O12 Te3 Y2 (100) (Pbcn, #60) / DFT (r2SCAN) / valence band maximum below the vacuum level: 7.9 eV
Al4 O9 V2 (01-12) (P-3c1, #165) / DFT (r2SCAN) / valence band maximum below the vacuum level: 4.2 eV
Cl1 Er3 O3 Se1 (001) (P4/nmm, #129) / r2SCAN+rVV10 (remark: 4f levels left out) / valence band maximum below the vacuum level: 6.1 eV
Ge2 O1 Se6 Sr2 Zn1 (201) (P-421m, #113) / r2SCAN+rVV10 / valence band maximum below the vacuum level: 5.4 eV
Ba1 Sb2 Zr1 (001) (I-42d, #122) / r2SCAN+rVV10 / valence band maximum below the vacuum level: 4.1 eV
ordered In0.2Al0.8N (001) (P21, #4) / DFT (r2SCAN) / valence band maximum below the vacuum level: 5.6 eV
Bi1 O3 Y3 (31-2) (C2/m, #12) / DFT (r2SCAN) / valence band maximum below the vacuum level: 4.0 eV
Al6 Cu7 In1 O14 (11-20) (P63/m, #176) / DFT (r2SCAN) / valence band maximum below the vacuum level: 4.7 eV
N1 Te3 Y3 (100) (Pnma, #62) / r2SCAN+rVV10 / valence band maximum below the vacuum level: 5.0 eV
Al5 As3 Se3 (010) (Pmc21, #26) / r2SCAN+rVV10 / valence band maximum below the vacuum level: 6.1 eV
Ca3 Ga3 Ge2 O14 Sb1 (10-10) (P321, #150) / DFT (r2SCAN) / valence band maximum below the vacuum level: 6.9 eV
Mo1 O5 Pb2 (11-1) (C2/m, #12) / DFT (r2SCAN) / valence band maximum below the vacuum level: 5.3 eV